First-principles data

compound & theory & remark & result \\
\hline
single W adatom on one pseudomorphic layer of Zn grown on Cu(111) & transition-state theory on r2SCAN+rVV10 & not checked against measurements; the adatom is metastable, as it's lower once it enters or rearranges the surface; functionals disagree on its spin; the added element's arrangement is assumed & per-path rate constant for hopping in the lowest-barrier direction at 25 °C 150000 s⁻¹; per-path rate constant for hopping in the lowest-barrier direction at 100 °C 4.9e+06 s⁻¹; per-path rate constant for hopping in the lowest-barrier direction at 250 °C 2.6e+08 s⁻¹; per-path rate constant for hopping in the lowest-barrier direction at 400 °C 2.4e+09 s⁻¹ \\
individual Ta atom on the (0001) surface of Ru & transition-state theory on PBEsol with r2SCAN+rVV10's prefactor & the same calculation in r2SCAN+rVV10 missed its lab check on barriers & per-path rate constant for hopping in the lowest-barrier direction at 25 °C 1900 s⁻¹; per-path rate constant for hopping in the lowest-barrier direction at 100 °C 130000 s⁻¹; per-path rate constant for hopping in the lowest-barrier direction at 250 °C 1.5e+07 s⁻¹; per-path rate constant for hopping in the lowest-barrier direction at 400 °C 2.1e+08 s⁻¹ \\
isolated Mo adatom on Mo(110) with 0.25 ML of Ni substituted into the surface layer & transition-state theory on RPBE with r2SCAN+rVV10's prefactor & not checked against measurements; the added element's arrangement is assumed & per-path rate constant for hopping in the lowest-barrier direction at 25 °C 0.0057 s⁻¹; per-path rate constant for hopping in the lowest-barrier direction at 100 °C 5.2 s⁻¹; per-path rate constant for hopping in the lowest-barrier direction at 250 °C 12000 s⁻¹; per-path rate constant for hopping in the lowest-barrier direction at 400 °C 910000 s⁻¹ \\
single tungsten adatom on one pseudomorphic layer of W on Ta(110) & transition-state theory on PBEsol with r2SCAN+rVV10's prefactor & not checked against measurements; the added element's arrangement is assumed & per-path rate constant for hopping in the lowest-barrier direction at 25 °C 1.1e-08 s⁻¹; per-path rate constant for hopping in the lowest-barrier direction at 100 °C 0.00013 s⁻¹; per-path rate constant for hopping in the lowest-barrier direction at 250 °C 6.4 s⁻¹; per-path rate constant for hopping in the lowest-barrier direction at 400 °C 2500 s⁻¹ \\
a single Ag adatom on bare α-Al2O3(0001) & transition-state theory on HSE06//r2SCAN+rVV10 & the same calculation in r2SCAN+rVV10 missed its lab check on barriers; the prefactor is assumed, and may be tenfold off; only a scale, as the barrier is under 3 kT & per-path rate constant for hopping in the lowest-barrier direction at 400 °C 7.4e+11 s⁻¹ \\
a single C adatom on bare AlN(10-10) & transition-state theory on r2SCAN+rVV10 & this method missed its lab check on barriers & per-path rate constant for hopping in the lowest-barrier direction at 25 °C 1.3e-25 s⁻¹; per-path rate constant for hopping in the lowest-barrier direction at 100 °C 5.6e-18 s⁻¹; per-path rate constant for hopping in the lowest-barrier direction at 250 °C 2.9e-09 s⁻¹; per-path rate constant for hopping in the lowest-barrier direction at 400 °C 0.00020 s⁻¹ \\
single Cu atom adsorbed on a pseudomorphic Ru bilayer on Ir(111) & transition-state theory on PBEsol with r2SCAN+rVV10's prefactor & not checked against measurements; the added element's arrangement is assumed; only a scale, as the barrier is under 3 kT & per-path rate constant for hopping in the lowest-barrier direction at 250 °C 1.3e+11 s⁻¹; per-path rate constant for hopping in the lowest-barrier direction at 400 °C 2.5e+11 s⁻¹ \\
single Mo atom adsorbed on TiN(111) with a complete O overlayer at the bulk-continuation N sites & transition-state theory on RPBE with r2SCAN+rVV10's prefactor & the same calculation in r2SCAN+rVV10 missed its lab check on barriers; an idealized termination & per-path rate constant for hopping in the lowest-barrier direction at 25 °C 3.1e-05 s⁻¹; per-path rate constant for hopping in the lowest-barrier direction at 100 °C 0.11 s⁻¹; per-path rate constant for hopping in the lowest-barrier direction at 250 °C 1200 s⁻¹; per-path rate constant for hopping in the lowest-barrier direction at 400 °C 200000 s⁻¹ \\
single Ru atom adsorbed on a pseudomorphic Pd bilayer on W(110) & transition-state theory on RPBE with r2SCAN+rVV10's prefactor & not checked against measurements; the adatom is metastable, as it's lower once it enters or rearranges the surface; the added element's arrangement is assumed & per-path rate constant for hopping in the lowest-barrier direction at 25 °C 2.5 s⁻¹; per-path rate constant for hopping in the lowest-barrier direction at 100 °C 690 s⁻¹; per-path rate constant for hopping in the lowest-barrier direction at 250 °C 420000 s⁻¹; per-path rate constant for hopping in the lowest-barrier direction at 400 °C 1.4e+07 s⁻¹ \\
single Mo adatom on Co(0001) with 0.25 ML Bi substituted into the top layer & transition-state theory on RPBE & not checked against measurements; the adatom is metastable, as it's lower once it enters or rearranges the surface; the added element's arrangement is assumed & per-path rate constant for hopping in the lowest-barrier direction at 25 °C 8.2 s⁻¹; per-path rate constant for hopping in the lowest-barrier direction at 100 °C 1600 s⁻¹; per-path rate constant for hopping in the lowest-barrier direction at 250 °C 680000 s⁻¹; per-path rate constant for hopping in the lowest-barrier direction at 400 °C 1.9e+07 s⁻¹ \\
isolated Rh adatom on Rh(111) with 0.25 ML of Ta substituted into the surface layer & transition-state theory on RPBE with PBEsol's prefactor & not checked against measurements; the program warned about an electronic state; the added element's arrangement is assumed & per-path rate constant for hopping in the lowest-barrier direction at 25 °C 82 s⁻¹; per-path rate constant for hopping in the lowest-barrier direction at 100 °C 10000 s⁻¹; per-path rate constant for hopping in the lowest-barrier direction at 250 °C 2.5e+06 s⁻¹; per-path rate constant for hopping in the lowest-barrier direction at 400 °C 5.4e+07 s⁻¹ \\